[PBEsol] BiAgFr2Br3Cl3 (No. 42) (remark: doubtful: the cell and its end members may not have kept one structure): E_mix (ref. Fr2AgBiCl6 and Fr2AgBiBr6, both Fm-3m) = 4.323 meV per atom
[PET-OMAD-S+D3(BJ) (machine-learned potential)] Al5GaN6 (No. 157): G_VRH = 113.5 GPa, VRH Young's modulus = 286.1 GPa, single-crystal elastic constant C11 = 366.8 GPa, single-crystal elastic constant C12 = 138.6 GPa, single-crystal elastic constant C13 = 101.5 GPa, single-crystal elastic constant C33 = 374.9 GPa
[vdW-DF2] ZnHg2Cd2S5 (No. 8) (remark: doubtful: the gap is so narrow that the bands may be crossed or inverted): calculated direct gap Eg,dir = 0.066 eV
[PBEsol] Ti2Rh (I4/mmm), -2.4% biaxial strain in the (001) plane: V/N = 14.5 Å³ per atom
[WC] Hf3Sc2N4 (No. 164): V/N = 12.6 Å³ per atom
[HSE06] LaBaNaBr6 (No. 143): calculated E_gap = 5.15 eV
[AM05] AlKPH (No. 186), lattice fixed to that of RbAlPH: calculated E_gap = 2.33 eV
[SevenNet-l3i5 (machine-learned potential)] GaRh5CoMo (No. 47): bulk elastic modulus = 246 GPa